HSE12s gives the (010) CrMo$_4$W$_4$ surface (Fmmm, orthorhombic) (9.3 Å film) a calculated bandgap energy of 0.0 eV.
r2SCAN predicts that the (10-10) TiWC$_2$ surface (P31m, trigonal) (5.9 Å film) has a mean nearest-neighbor separation of 1.976 angstrom, a distance between the top and bottom atomic planes of the slab of 4.931 angstrom and a minimum interatomic distance of 1.851 angstrom.
rev-vdW-DF2 predicts that Pt$_2$Se$_3$S (P-3m1, trigonal) has a formation energy per atom of -0.4 eV/atom.
PET-MAD-S 1.6 (machine-learned potential) predicts that BiInRb$_2$Br$_4$Cl$_2$ (P1, triclinic) has an arithmetic mean of the Voigt and Reuss shear moduli of 4.63 GPa, a Young's modulus (Voigt–Reuss–Hill average) of 12.33 GPa, a maximum phonon frequency at Γ (simulation cell) of 216.9 cm^-1, a ΔE$_{mix}$ vs. R3 Rb$_2$InBiCl$_6$ and R3 Rb$_2$InBiBr$_6$ of 0.673 meV/atom, a polycrystalline Poisson's ratio ν (Hill average) of 0.330 and a longitudinal wave speed c$_L$ in a polycrystal of 2.168 km s⁻¹.
vdW-DF-cx predicts that CrV$_3$ (Immm, orthorhombic) has a density of states N(E) averaged over approximately E$_F$ ± 0.2 eV of 1.224 states/eV per atom and a mean Fermi speed of 3.287 10⁵ m/s.
r2SCAN gives Ru substituting for Co (site 2 of 10) in Co10NiCu (P3m1) (10% Ru) a density of states N(E) averaged over approximately E$_F$ ± 0.4 eV of 0.788 states/eV per atom, a spin polarization near the Fermi level of -52.45 %, a net spin magnetic moment per cell of 16.71 μB and a highest spin magnetic moment among all atomic sites of 1.973 μB.
SevenNet-l3i5 (machine-learned potential) predicts that NiPd$_4$ (I4/m, tetragonal) has a formation energy per atom of 0.0 eV/atom.
HSE06 predicts that a Cd$_{Ga}$ center (next to 2 As, 1 P and 1 Sb) in Ga$_6$PAs$_3$Sb$_2$ (C2, monoclinic) (1 in 24) has a calculated width of the largest electronic gap close to E$_F$ of 0.790 eV and a calculated energy gap between occupied and unoccupied states of 0.000 eV.
r2SCAN gives a v$_{As}^{0}$ center in PtNaCsAs$_2$ (C2/c, monoclinic) (30-atom cell, from the pure elements) a formation energy E$_f$ of 1.9 eV.
MACE-MPA-0 (machine-learned potential) predicts that Ba8Au2P (C2/m) has a volume per atom of 50 Å3/atom.
r2SCAN+rVV10 gives Bi$_2$NiAu (P-3m1, trigonal) a volume per atom of 22 Å3/atom.
r2SCAN predicts that Au substituting for Zn (next to 8 Y and 6 Zn) in Y6RhZn5 (C2/m) (1 in 15) has a density of states N(E) averaged over approximately E$_F$ ± 0.4 eV of 0.599 states/eV per atom.
r2SCAN predicts that IrTe5 (C2/m) has a calculated bandgap energy of 0.0 eV.
r2SCAN+D3(BJ) predicts that Ga$_6$InP$_3$As$_4$ (R3m, rhombohedral) has a calculated width of the largest electronic gap close to E$_F$ of 1.082 eV and a calculated energy gap between occupied and unoccupied states of 1.082 eV.
HSE06 predicts that Sc$_5$SiS$_5$ (C2/m, monoclinic) has a density of states N(E) averaged over approximately E$_F$ ± 0.4 eV of 0.179 states/eV per atom.
r2SCAN predicts that a Cu$_{Ru}$ center (site 4 of 10) in CoRu$_5$Mo (P3m1, trigonal) (3.33% Cu) (remark: doubtful) has a net spin magnetic moment per cell of 8.778 μB.